First-principles data

When the wet-chemical oxidation of the Ge-Ge bond in a GeH2(OH)-GeH3 cluster representing germanium by aqueous PAA (peracetic acid) (microsolvated by 3 additional H2O, c(etchant) = 1 mol/L, oxidation in multiple steps) is calculated with ωB97M-V/SMD//B3LYP-D4 (remark: this method missed its lab check; the change with temperature is unreliable; B3LYP-D4 and ωB97M-V disagree, so the saddle may be misplaced; probably too high, as this functional overestimates saddles with a long O-O bond; ωB97M-V's barriers for Ge and SiGe are far above those from measured etch rates), the maximum Gibbs energy rise from the reactants or any minimum to a later transition state at 80 °C is 119.0 kJ/mol and the base-10 logarithm of the per-bond Eyring rate in s⁻¹ at 80 °C and an etchant concentration of 1 mol L⁻¹ is -4.7.